With DFT-r2SCAN, we obtain for an As$_{\mathrm{Mo}}$ center in molybdenum diphosphide (MoP$_{2}$) (Cmc2$_{1}$) (8.33% As) an a of 3.194 angstrom, a b lattice parameter of 11.30 angstrom, a length of lattice vector c of 5.011 angstrom, a mean dopant–neighbour distance over the 7 closest atoms of 2.658 angstrom and a per-atom volume change ΔV/V$_{0}$ of 2.142 %. Calculations on Mo substituting for Cd in Cu2CdSnTe4 (I-42m) (1 in 4) with DFT-r2SCAN yield an a of 6.255 angstrom, a length of lattice vector c of 12.31 angstrom, a mean dopant–neighbour distance over the 4 closest atoms of 2.619 angstrom and a per-atom volume change ΔV/V$_{0}$ of -0.507 %. With DFT-r2SCAN, we obtain for a Hf$_{\mathrm{Sr}}$ center (next to 4 P and 3 Pt) in Sr$_{4}$Pt$_{3}$P (Pmm2) (1 in 16) an a of 4.423 angstrom, a b lattice parameter of 4.371 angstrom, a length of lattice vector c of 10.91 angstrom and a per-atom volume change ΔV/V$_{0}$ of -1.754 %. Calculations on Rb$_{2}$KP (Cmcm) with DFT-HSE06 yield an a of 5.781 angstrom, a length of lattice vector c of 10.68 angstrom, a mass density of 2.589 g cm⁻³, an average nearest-neighbour interatomic distance of 3.441 angstrom and an avg. distance from P to its 11 NNs of 3.622 angstrom. With r2SCAN+rVV10, we obtain for ordered MoVS$_{2.5}$Te$_{1.5}$ (P3m1) an a of 3.316 angstrom and a length of lattice vector c of 25.85 angstrom. Calculations on MnAuAg (I4mm) with DFT-PBEsol yield an a of 3.324 angstrom, a length of lattice vector c of 8.664 angstrom, a mass density of 12.48 g cm⁻³, an average nearest-neighbour interatomic distance of 2.728 angstrom and a shortest interatomic distance of 2.713 angstrom. Calculations on a Sn$_{\mathrm{Sb}}$ center in ordered AlAs$_{0.5}$Sb$_{0.5}$ (R$\bar{3}$m) (1 in 13) with DFT-r2SCAN yield an a of 3.795 angstrom, a length of lattice vector c of 19.97 angstrom, a mean dopant–neighbour distance over the 6 closest atoms of 2.933 angstrom and a per-atom volume change ΔV/V$_{0}$ of 0.162 %. With DFT-HSE06, we obtain for a Pb$_{\mathrm{Li}}$ center in lithium manganese(III) oxide (LiMnO$_{2}$) (Fddd) (1 in 8) an a of 8.478 angstrom, a b lattice parameter of 8.292 angstrom, a length of lattice vector c of 9.074 angstrom, a mean dopant–neighbour distance over the 6 closest atoms of 2.422 angstrom and a per-atom volume change ΔV/V$_{0}$ of 8.247 %. Calculations on Sr$_{2}$Pt$_{3}$NiAl$_{4}$ (C222) with DFT-r2SCAN yield an a of 6.167 angstrom, a b lattice parameter of 6.184 angstrom and a length of lattice vector c of 10.13 angstrom. With DFT-r2SCAN, we obtain for a Ti$_{\mathrm{Hf}}$ center in HfNb$_{2}$P (Cmcm) (1 in 6) an a of 3.499 angstrom, a b lattice parameter of 9.853 angstrom, a length of lattice vector c of 8.011 angstrom, a mean dopant–neighbour distance over the 15 closest atoms of 3.112 angstrom and a per-atom volume change ΔV/V$_{0}$ of -0.911 %. With DFT-PBEsol, we obtain for a Sn$_{\mathrm{V}}$ center (6-fold site) in Ti$_{2}$V$_{3}$C$_{4}$ (C2/m) (1 in 9) an a of 9.905 angstrom, a b lattice parameter of 2.970 angstrom, a length of lattice vector c of 7.302 angstrom, a mean dopant–neighbour distance over the 6 closest atoms of 2.207 angstrom and a per-atom volume change ΔV/V$_{0}$ of 3.826 %. With DFT-r2SCAN, we obtain for an In$_{\mathrm{Sc}}$ center in Sc$_{4}$C$_{3}$ (I$\bar{4}$3d) (1 in 16) an a of 7.220 angstrom, a mean dopant–neighbour distance over the 3 closest atoms of 2.281 angstrom and a per-atom volume change ΔV/V$_{0}$ of 0.643 %. With DFT-r2SCAN, we obtain for CsCuAs (C2/m) an a of 14.09 angstrom, a b lattice parameter of 4.168 angstrom, a length of lattice vector c of 6.750 angstrom, a mass density of 4.780 g cm⁻³, an average nearest-neighbour interatomic distance of 2.727 angstrom and a β angle of the conventional unit cell of 107.9 °. With DFT-r2SCAN, we obtain for Bi substituting for Sn (next to 2 Ge and 2 Sn) in Sn2Ge3 (C2) (1 in 12) an a of 13.52 angstrom, a b lattice parameter of 6.076 angstrom, a length of lattice vector c of 9.551 angstrom, a mean dopant–neighbour distance over the 4 closest atoms of 2.857 angstrom and a per-atom volume change ΔV/V$_{0}$ of 1.599 %. Calculations on ordered Cd$_{0.2}$Hg$_{0.8}$Se$_{0.6}$Te$_{0.4}$ (C2) with DFT-r2SCAN yield an a of 6.352 angstrom, a b lattice parameter of 31.47 angstrom and a length of lattice vector c of 4.493 angstrom. Calculations on a Sn$_{\mathrm{Bi}}$ center in β-KP$_{2}$BiSe$_{6}$ (1 in 4) with DFT-HSE06 yield an a of 7.039 angstrom, a b lattice parameter of 7.772 angstrom, a length of lattice vector c of 10.62 angstrom, a mean dopant–neighbour distance over the 9 closest atoms of 3.215 angstrom and a per-atom volume change ΔV/V$_{0}$ of -0.485 %.